- nickel monoaluminide(110) slab (Pm-3m, no. 221), slab thickness 16.2 Å, 1×1 surface unit cell, geometry optimized, interplanar distance at the cut 2.02 Å, mixed Ni/Al termination on both faces, Ni at depth 2.12 Å from the uppermost atom: r²SCAN outward relaxation relative to the bulk-terminated position -0.01 Å, in-plane shift Δr_∥ from the bulk lattice site 0.00 Å, Bader effective charge Q -1.67 e, closest Ni-Al contact 2.467 Å
- cobalt disilicide, densely packed, square-faceted A step on the (111) facet, fluorite structure, unreconstructed, terrace ending in a whole Si-Co-Si layer, one layer high, from the vicinal (112) surface with terraces 8.7 Å wide, second lowest-energy edge termination in PBEsol at midway chemical potentials, whose least coordinated atom is Si with 5 neighbours, stoichiometric, for the Co atom with 5 neighbours within 2.76 Å: PBEsol displacement u_⊥ from the bulk lattice site (normal to the vicinal plane, positive outwards) -0.01 Å, mean bond strain with respect to the bulk crystal -1.5 %, centre of the occupied d band (ε_d − E_F) -1.78 eV
- Mo (Im-3m), step along [001] on the (110) surface, unreconstructed, one layer high, from the vicinal (750) surface with terraces 13.3 Å wide, for the Mo atom with 13 neighbours within 3.25 Å: PBEsol displacement u_⊥ from the bulk lattice site (normal to the vicinal plane, positive outwards) 0.04 Å, mean bond strain with respect to the bulk crystal -0.6 %, centre of the occupied d band (ε_d − E_F) -2.90 eV
- ruthenium aluminide (Pm-3m, no. 221), [1-10] step on the (110) surface, unreconstructed single-layer step, vicinal (5 5 -1) surface, terrace width 14.9 Å, second most stable edge termination in PBEsol at mid-range chemical potentials, lowest-coordinated atom Ru (CN 7), deficit of 0.5 Al atoms per period relative to bulk and terraces, averaged over Ru atoms with CN 10 (cutoff 3.09 Å): PBEsol displacement u_⊥ from the bulk lattice site (normal to the vicinal plane, positive outwards) -0.04 Å, mean bond strain with respect to the bulk crystal -0.8 %, centre of the occupied d band (ε_d − E_F) -1.89 eV
- Ru (P63/mmc), (10-10) surface, 16.4 Å slab, relaxed in the 1×1 cell, cut between atomic planes 1.56 Å apart, for the outermost Ru atom: r²SCAN (remark: r2SCAN probably overstates the clean faces' magnetism) outward relaxation relative to the bulk-terminated position -0.10 Å, in-plane shift Δr_∥ from the bulk lattice site 0.00 Å, Bader effective charge Q -0.05 e, minimum Ru-Ru distance 2.601 Å, atomic magnetic moment 0.41 Bohr magnetons
- molybdenum disilicide, [001] step on the (110) surface, C11b structure, unreconstructed, one layer high, from the vicinal (210) surface with terraces 6.8 Å wide, for the Mo atom with 6 neighbours within 3.13 Å: PBEsol displacement u_⊥ from the bulk lattice site (normal to the vicinal plane, positive outwards) -0.14 Å, mean bond strain with respect to the bulk crystal -3.3 %, centre of the occupied d band (ε_d − E_F) -2.12 eV